First-principles data

[r²SCAN+rVV10] freestanding (-111)-oriented monoclinic ZrO2 (P21/c) thin film with a thickness of 5 cation layers, surface loading of 1 HF for every 44 Å² of each face (remark: not checked against measurements; sensitive to the arrangement of H): magnitude of the difference between its faces' vacuum levels = 0.00 eV, change in ionisation energy from the bare film (from the bulk band edge, mean of both faces) = -0.41 eV
[r²SCAN+rVV10] t-Hf0.5Zr0.5O2 (100) slab in vacuum (P42/nmc, 8 cation layers), Miller indices referred to a 3.6 × 3.6 × 5.2 Å cell, alternating Hf and Zr planes, 3 O replaced by NH per 37 Å² cell on each surface (remark: not checked against measurements; it may have no barrier to the lower form; sensitive to the arrangement of H; only metastable): magnitude of the difference between its faces' vacuum levels = 0.00 eV